crystal & space group & system & functional & result & experiment \\
\hline
barium cadmium telluride BaCdTe$_2$ & No. 62 & - & r²SCAN & volumetric mass density 5.54 g/cm³; energy above the convex hull of competing phases 48 meV/atom; cohesive energy 3.21 eV atom⁻¹ & - \\
rubidium technetium oxide Rb$_2$TcO$_4$ & No. 139 & - & r²SCAN & volumetric mass density 5.01 g/cm³; energy above the convex hull of competing phases 117 meV/atom; cohesive energy 4.46 eV atom⁻¹ & - \\
intermetallic Hf$_2$ReZn & No. 225 & - & PBEsol & volumetric mass density 14.59 g/cm³; total DOS at the Fermi energy 0.49 per eV per atom & - \\
Ca4Ge2S3 & P63/mmc & - & r²SCAN+rVV10 & volumetric mass density 3.20 g/cm³; energy above the convex hull of competing phases 25 meV/atom; cohesive energy 4.74 eV atom⁻¹ & - \\
La3Y2Al3O12 & Ia-3d & - & PBEsol & volumetric mass density 5.35 g/cm³; energy above the convex hull of competing phases 64 meV/atom & - \\
yttrium germanide Y$_{15}$Ge$_{32}$ & No. 150 & - & r²SCAN & volumetric mass density 5.89 g/cm³; energy above the convex hull of competing phases 46 meV/atom; cohesive energy 4.57 eV atom⁻¹; total DOS at the Fermi energy 0.22 per eV per atom & - \\
CdGa2Se4 & C2221 & - & r²SCAN+rVV10 & volumetric mass density 5.17 g/cm³; energy above the convex hull of competing phases 57 meV/atom; cohesive energy 3.28 eV atom⁻¹ & CdGa2Se4 (defect chalcopyrite, I-4): density = 5.32 g/cm³ \\
CaGd2Al4SiO12 & I41/acd & - & r²SCAN & volumetric mass density 5.20 g/cm³; energy above the convex hull of competing phases 2 meV/atom; cohesive energy 6.61 eV atom⁻¹ & - \\
BaSnS2 & P21/c & - & r²SCAN & volumetric mass density 4.48 g/cm³; energy above the convex hull of competing phases -19 meV/atom; cohesive energy 4.31 eV atom⁻¹ & density = 4.65 g/cm³ (monoclinic, calculated from X-ray cell) \\
NiCuZn2 & Fm-3m & - & r²SCAN & volumetric mass density 8.76 g/cm³; energy above the convex hull of competing phases 13 meV/atom; cohesive energy 3.04 eV atom⁻¹; total DOS at the Fermi energy 0.37 per eV per atom & - \\
iridium tin antimonide IrSn$_2$Sb & No. 64 & - & r²SCAN & volumetric mass density 10.24 g/cm³; energy above the convex hull of competing phases 210 meV/atom; cohesive energy 4.12 eV atom⁻¹; total DOS at the Fermi energy 0.43 per eV per atom & - \\
AlSiCN & No. 156 & - & r²SCAN & volumetric mass density 3.25 g/cm³; cohesive energy 6.09 eV atom⁻¹ & - \\
Hg$_2$MgSe$_2$S & No. 36 & - & r²SCAN+rVV10 & volumetric mass density 6.38 g/cm³; energy above the convex hull of competing phases 85 meV/atom; cohesive energy 2.61 eV atom⁻¹ & - \\
TlSiTe$_2$ & No. 121 & - & r²SCAN+rVV10 & volumetric mass density 5.73 g/cm³; energy above the convex hull of competing phases 63 meV/atom; cohesive energy 3.20 eV atom⁻¹ & - \\
AgHg2GaS4 & I-42m & - & r²SCAN & volumetric mass density 6.19 g/cm³; energy above the convex hull of competing phases 18 meV/atom; cohesive energy 2.73 eV atom⁻¹ & - \\
intermetallic ThZrBi & No. 139 & - & PBEsol & volumetric mass density 10.79 g/cm³; energy above the convex hull of competing phases 10 meV/atom; total DOS at the Fermi energy 0.86 per eV per atom & - \\
PbBO$_3$ & No. 148 & - & r²SCAN & volumetric mass density 6.88 g/cm³; energy above the convex hull of competing phases 7 meV/atom; cohesive energy 5.37 eV atom⁻¹ & - \\
intermetallic NbRh$_4$Ga$_3$ & No. 47 & - & r²SCAN & volumetric mass density 10.41 g/cm³; energy above the convex hull of competing phases 106 meV/atom; cohesive energy 5.19 eV atom⁻¹; total DOS at the Fermi energy 0.80 per eV per atom & - \\
tungsten molybdenum silicide W$_2$Mo$_3$Si$_3$ & No. 87 & - & r²SCAN & volumetric mass density 10.80 g/cm³; energy above the convex hull of competing phases 19 meV/atom; cohesive energy 6.16 eV atom⁻¹; total DOS at the Fermi energy 0.46 per eV per atom & - \\
lanthanum oxide La$_3$O & No. 139 & spin-unpolarized & r²SCAN & volumetric mass density 6.57 g/cm³; cohesive energy 5.13 eV atom⁻¹; total DOS at the Fermi energy 1.199 per eV per atom & - \\
vanadium aluminum carbide V$_2$Al$_3$C & No. 194 & - & r²SCAN+rVV10 & volumetric mass density 4.05 g/cm³; energy above the convex hull of competing phases 87 meV/atom; cohesive energy 5.16 eV atom⁻¹; total DOS at the Fermi energy 0.54 per eV per atom & - \\
strontium magnesium arsenide Sr$_2$Mg$_7$As$_6$ & No. 162 & - & r²SCAN & volumetric mass density 3.68 g/cm³; energy above the convex hull of competing phases 37 meV/atom; cohesive energy 3.19 eV atom⁻¹ & - \\
As2S7 & Imm2 & - & r²SCAN+rVV10 & volumetric mass density 2.67 g/cm³; energy above the convex hull of competing phases 54 meV/atom; cohesive energy 3.12 eV atom⁻¹ & - \\
mercury cadmium telluride HgCd$_3$Te$_4$ & No. 38 & - & r²SCAN+rVV10 & volumetric mass density 5.96 g/cm³; energy above the convex hull of competing phases 59 meV/atom; cohesive energy 2.21 eV atom⁻¹ & - \\